Task: estimate the r2SCAN+rVV10//rev-vdW-DF2 result for the reaction CH3CH2OH* → CH3CHOH* + H* on Mo(110) precovered with 10.7 F per nm² (1.12 nm² cell) (remark: not checked against measurements; the layer rearranges into a higher form than its reference, and a lower one may exist; the layer has a lower arrangement that the search missed).
Answer: reaction energy (each species adsorbed separately) 0.06 eV

Q: What does r2SCAN+rVV10//rev-vdW-DF2 give for *CH3NH2 → *CH3 + *NH2 on the Si-terminated (111) facet of C54-TiSi2 (remark: not checked against measurements)?
A: The reaction energy (each species adsorbed separately) is -0.79 eV.

Task: estimate the optB88-vdW//rev-vdW-DF2 result for the surface reaction Al(C2H5)3_ads → Al(C2H5)2_ads + C2H5_ads at the Al-terminated (001) surface of θ-CuAl2 (remark: this method puts whole depositions too far uphill).
Answer: reaction energy (each species adsorbed separately) -0.10 eV

Q: What does r2SCAN+rVV10 give for the ligand transfer F* + TiCl4 → Cl* + TiFCl3, which hands Cl to a top Zr atom (originally bonded to 5 F and 3 O) on fluorinated monoclinic ZrO2(-111), with 18.0 F per nm² (1.33 nm² cell) (remark: not checked against measurements; other bonds change too; the product has a lower form; the starting site has a lower form; the surface is metastable, as it has a lower form)?
A: The reaction energy (from the separated reactants to the separated products) is 0.99 eV and the desorption energy of the gaseous product is 1.48 eV.

Q: What does r2SCAN+rVV10//rev-vdW-DF2 give for AlHF2(ads) → AlHF(ads) + F(ads) on RhAl(110) with mixed Al/Rh termination (remark: this method puts whole depositions too far uphill; a bond is so stretched that an adsorbate may be little more than its pieces)?
A: The reaction energy (each species adsorbed separately) is 0.87 eV.

Task: estimate the optB88-vdW//rev-vdW-DF2 result for the IrF6 + AlI3 → IrF5 + AlFI3 reaction with all species adsorbed on Al/Ir-terminated IrAl(110) (remark: this method puts whole depositions too far uphill; the surface itself rearranges; a bond is so stretched that an adsorbate may be little more than its pieces).
Answer: reaction energy (each species adsorbed separately) -2.82 eV

Q: What does optB88-vdW//rev-vdW-DF2 give for the reaction HiPr-amd* → iPr-amd* + H* on Si-terminated CoSi2(111) (HiPr-amd: N,N'-diisopropylacetamidine, iPr-amd: N,N'-diisopropylacetamidinate) (remark: not checked against measurements)?
A: The reaction energy (each species adsorbed separately) is -0.15 eV.

Task: estimate the RPBE//rev-vdW-DF2 result for the reaction Ir(CH2CCH2)* → Ir* + CH2CCH2* on Ir(211) (remark: this method puts whole depositions too far uphill).
Answer: reaction energy (each species adsorbed separately) 0.11 eV

Task: estimate the r2SCAN+rVV10//rev-vdW-DF2 result for the decomposition of adsorbed CH2C to adsorbed CH2 and adsorbed atomic carbon over the Mo/N-terminated (001) surface of β-Mo2N (remark: not checked against measurements).
Answer: reaction energy (each species adsorbed separately) -0.18 eV

Q: What does RPBE//rev-vdW-DF2 give for the decomposition of adsorbed SiH3N(C(CH3)(NCH3))(CH3) to adsorbed SiH2N(C(CH3)(NCH3))(CH3) and an adsorbed hydrogen atom on the silicon-terminated (111) surface of NiSi2 (remark: not checked against measurements)?
A: The reaction energy (each species adsorbed separately) is -0.84 eV.

Task: estimate the r2SCAN+rVV10//rev-vdW-DF2 result for the reaction Rh(cod)* + O* → Rh(cyclo[CH2CH2CHCHCH2CHCHCH])* + OH* on Rh(111) (cod: 1,5-cyclooctadiene) (remark: this method puts whole depositions too far uphill; the slab's lower magnetic state isn't used).
Answer: reaction energy (each species adsorbed separately) 0.38 eV

Q: What does rev-vdW-DF2 give for the dissociation of adsorbed BH3 into adsorbed BH2 and H on Cu(111) (remark: not checked against measurements)?
A: The reaction energy (each species adsorbed separately) is 0.46 eV.

Task: estimate the r2SCAN+rVV10//rev-vdW-DF2 result for SiIN(CH3)2(ads) → SiN(CH3)2(ads) + I(ads) on Si-terminated Mo3Si(110) (remark: not checked against measurements).
Answer: reaction energy (each species adsorbed separately) 0.03 eV

Task: estimate the r2SCAN+rVV10//rev-vdW-DF2 result for the reaction Ti(N(CH3)2)2Cl* + AlH(CH3)2Cl* → Ti(N(CH3)2)2(CH3)Cl* + AlH(CH3)Cl* on Al-terminated γ-TiAl(110) (remark: this method puts whole depositions too far uphill; a bond is so stretched that an adsorbate may be little more than its pieces; the slab's lower magnetic state isn't used).
Answer: reaction energy (each species adsorbed separately) 0.07 eV

Task: estimate the RPBE//rev-vdW-DF2 result for the reaction cyclo[CH2CH2CHCHCH]* → CpH* + H* on Si-terminated PtSi(011) (axes b < a < c) (remark: not checked against measurements).
Answer: reaction energy (each species adsorbed separately) -0.34 eV

Task: estimate the rev-vdW-DF2 result for CH3CCH(ads) → CH3CC(ads) + H(ads) on Al3Sc(111) with mixed Al/Sc termination (remark: not checked against measurements).
Answer: reaction energy (each species adsorbed separately) 0.34 eV

Q: What does r2SCAN+rVV10 give for the reaction O-SiH2(NEt2)* + OH → O-SiH(NEt2)* + H2O (hydrogen abstraction by a radical; following O-H* + SiH2(NEt2)2 → O-SiH2(NEt2)* + HNEt2; the grafted Si is bonded to one O of the surface) on α-cristobalite SiO2(101) with 4.9 single silanols per nm² (1.63 nm² cell) (remark: not checked against measurements)?
A: The reaction energy (from the separated reactants to the separated products) is -1.21 eV, the reaction energy (from the separated reactants to the adsorbed products, before desorption) is -1.85 eV and the desorption energy of the gaseous product is 0.64 eV.

Q: What does r2SCAN on r2SCAN+rVV10 geometries give for the reaction Si-C + CH3OH → Si-OCH3 + H-C of one molecule with one Si-C bond in a-SiCN:H with 39 at.% H (modeled as Si36N22C28H54) (for a single 1.89 Å bond selected for a low-lying final state, target Si attached to 1 H, 1 N and 2 C, leaving C to 1 H and 3 Si at 90°, 110° and 146° to the bond) (remark: the same calculation in r2SCAN+rVV10 missed its lab check on reaction energies; the glass is a bond-switching model)?
A: The reaction energy (from the free gas and the empty glass, negative if favourable) is -1.93 eV.

Q: What does optB88-vdW//rev-vdW-DF2 give for the reaction NH2NH* → NH2N* + H* on W(110) (remark: not checked against measurements)?
A: The reaction energy (each species adsorbed separately) is -0.61 eV.

Q: What does r2SCAN+rVV10 give for the etch step H(g) → H (on its neighbour Si), with the surface's Ge-Si parted (the first reaction of H• near the Ge-Si back bond of (*Si)2GeH2; once the site has reacted with 1 H2) on Si0.5Ge0.5(100)-(2×1) with its dimer atoms each bearing one H (at a site where one Si atom starts bonded to Si at 2.36, Ge at 2.38, Ge at 2.39, Ge at 2.40 Å, 1.22 nm² cell) (remark: not checked against measurements; one random arrangement of the alloy)?
A: The reaction energy (from the separated reactants to the product) is -1.02 eV.

Q: What does optB88-vdW//rev-vdW-DF2 give for the reaction SiHOCH(CH2N(CH3)2)(CH3)* → dmap* + SiH* on Ni/Si-terminated NiSi(010) (axes b < a < c) (dmap: 1-dimethylamino-2-propoxide) (remark: not checked against measurements)?
A: The reaction energy (each species adsorbed separately) is -0.40 eV.

Q: What does r2SCAN+rVV10//rev-vdW-DF2 give for the reaction Si2* → 2 Si* on Co/Si-terminated CoSi(100) (remark: not checked against measurements; the slab's lower magnetic state isn't used)?
A: The reaction energy (each species adsorbed separately) is 0.32 eV.

Q: What does rev-vdW-DF2 give for the reaction Ti(N(CH3)2)* + H* → Ti* + HN(CH3)2* on N/Ti-terminated TiN(100) (remark: this method puts whole depositions too far uphill)?
A: The reaction energy (each species adsorbed separately) is 0.52 eV.

Task: estimate the rev-vdW-DF2 result for the dissociation step *CH2CH → *CH2 + *CH on the (111) facet of Pt (remark: not checked against measurements).
Answer: reaction energy (each species adsorbed separately) -0.05 eV

Q: What does optB88-vdW//rev-vdW-DF2 give for H loss from CH2C* to give CHC* and H* on the Si-terminated (10-11) facet of hexagonal-phase MoSi2 (remark: not checked against measurements)?
A: The reaction energy (each species adsorbed separately) is -0.04 eV.

Q: What does rev-vdW-DF2//r2SCAN+rVV10 give for the reaction O-H* + Ru(tmm)(CO)3 → O-Ru(CO)3(tmm·H)* (Ru(tmm)(CO)3 = tricarbonyl(trimethylenemethane)ruthenium) at a full inhibitor layer of acetic acid (bound by AcOH + OH* → C2H3O2* + H2O; 4.1 per nm²), less one molecule per cell, on amorphous MoO3 slab with a surface OH density of 4.1 per nm², modeling the native oxide on molybdenum (1.46 nm² of surface per supercell) (remark: not checked against measurements; a structure isn't fully relaxed; one patch of a glass that a learned potential made; the reference layer relaxed to a lower form)?
A: The reaction energy (from the separated reactants to the adsorbed products) is -0.48 eV.

Task: estimate the r2SCAN+rVV10 result for the reaction C4H12NSi* + H2 → C4H13NSi + H* at a full inhibitor layer of bis(dimethylamino)dimethylsilane (bound by SiMe2(NMe2)2 + H* → SiC4H12N* + C2H7N; 2.0 per nm²) on amorphous TiO2 surface with an OH density of 4.1 nm⁻² (1.46 nm² of surface per supercell) (remark: this method missed its lab check on layers' densities and losses; one patch of a glass that a learned potential made).
Answer: reaction energy (from the separated reactants to the adsorbed products) 0.81 eV, reaction energy (from the separated reactants to the separated products) 2.08 eV and desorption energy of the gaseous product 1.28 eV

Task: estimate the HSE06-D3(BJ)//r2SCAN+rVV10 result for the reaction [C4H9S]* + HfCp2Me2 → Me* + [C4H9S]Hf(C5H5)2Me (HfCp2Me2 = bis(cyclopentadienyl)dimethylhafnium) at a full inhibitor layer of butanethiol (bound by BuSH + OH* → C4H9S* + H2O; 3.3 per nm²), less one molecule per cell, on amorphous HfO2 surface with an OH density of 6.7 nm⁻² (1.19 nm² of surface per supercell) (remark: not checked against measurements; one patch of a glass that a learned potential made).
Answer: reaction energy (from the separated reactants to the adsorbed products) 0.18 eV and reaction energy (from the separated reactants to the separated products) 1.68 eV

Task: estimate the optB88-vdW//rev-vdW-DF2 result for SiCl2N(CH3)2* dissociation into N(CH3)2* + SiCl2* on the silicon-terminated (210) surface of TiSi (b < c < a setting) (remark: not checked against measurements).
Answer: reaction energy (each species adsorbed separately) 0.44 eV

Q: What does ωB97M-V//r2SCAN+rVV10 give for the etch step (*Si)SiCl3 → *SiCl + SiCl2(g) (SiCl2 leaving; once the site has reacted with 2 Cl2) on dimer-reconstructed Si(100)-(2×1) surface with each dimer atom capped by one Cl (periodic surface cell, 1.18 nm² in area) (remark: not checked against measurements; includes the strain of a crowded layer)?
A: The reaction energy (to the adsorbed products, before desorption) is 0.57 eV.

Task: estimate the optB88-vdW//rev-vdW-DF2 result for AlHCl2(ads) → AlCl2(ads) + H(ads) on CoAl(110) with mixed Al/Co termination (remark: this method puts whole depositions too far uphill).
Answer: reaction energy (each species adsorbed separately) -0.09 eV

Task: estimate the RPBE//rev-vdW-DF2 result for CH2OH(ads) → CHOH(ads) + H(ads) on Al-terminated RuAl(100) (remark: not checked against measurements).
Answer: reaction energy (each species adsorbed separately) 1.26 eV